Calculated properties

Calculations on SnSiO4 (space group #65) with DFT-LDA yield a theoretical largest energy gap near the Fermi level of 2.031 eV and a theoretical energy of the lowest unoccupied state relative to the highest occupied state of 2.031 eV.
Calculations on Au at the Pd position (site 2 of 3) in Pd4Lu3 (space group #148) (substitution level 1/16) with HSE06 hybrid DFT yield a DOS near EF (about ±0.4 eV) of 0.392 states/eV per atom.